DFT results

compound; system; theory; remark; result
non-crystalline InGaZnO4; O atom (neighbours Ga at 1.86 Å (which has 4 O), Ga at 1.88 Å (4 O), Zn at 2.05 Å (5 O)), quenched, defect-free, sample ID 1, 1 eV broadening applied, energy calibrant: measured ZnO peak; r²SCAN with a full core hole; "such values missed their lab check; a learned potential made the glass"; "onset of the O K-edge absorption (where the cross-section reaches 0.25 Mb) 532.15 eV; centroid of the O K-edge absorption (over 528 to 548 eV) 538.62 eV; peak energy of the O K-edge absorption (1st of 2 peaks) 534.7 eV; peak energy of the O K-edge absorption (2nd of 2 peaks) 538.5 eV"
amorphous In-Ga-Zn oxide (In:Ga:Zn = 1:3:2); O atom (neighbours Ga at 1.88 Å (which has 4 O), Ga at 1.91 Å (4 O), Ga at 1.96 Å (5 O)), defect-free, quenched sample 4, 1 eV broadening, energy scale calibrated to ZnO's measured peak; LAK with a full core hole on r²SCAN geometries; "such values missed their lab check; a learned potential made the glass"; "onset of the O K-edge absorption (where the cross-section reaches 0.25 Mb) 532.77 eV; centroid of the O K-edge absorption (over 528 to 548 eV) 538.86 eV; peak energy of the O K-edge absorption (1st of 3 peaks) 534.3 eV; peak energy of the O K-edge absorption (2nd of 3 peaks) 538.5 eV; peak energy of the O K-edge absorption (3rd of 3 peaks) 544.5 eV"